| Compound | Space group | Theory | Result |
|---|---|---|---|
| C₁₃H₁₃AgN₂O₂S | P1̄, #2 | r2SCAN+rVV10 shifted to the HSE06 gap | direct-transition absorption onset at α = 1 × 10⁴ cm⁻¹ 3.97 eV; calculated absorption threshold measured from the band-gap energy 0.35 eV; direct-transition absorption onset at α = 10 × 10⁴ cm⁻¹ 4.75 eV; direct-transition absorption coefficient α(589 nm) 0.00 per μm; photovoltaic efficiency limit of a 0.5 μm film from direct optical transitions 0.0 % |
| Zr2Pt2GaSb | I-42d | r2SCAN shifted to the HSE06 gap | long-wavelength index of refraction 3.95; high-frequency dielectric constant ε∞ 15.6; index of refraction at 589 nm 5.21; Δn(λ → ∞) 0.007; birefringence at a wavelength of 589 nm 0.126; direct-transition absorption onset at α = 1 × 10⁴ cm⁻¹ 1.66 eV |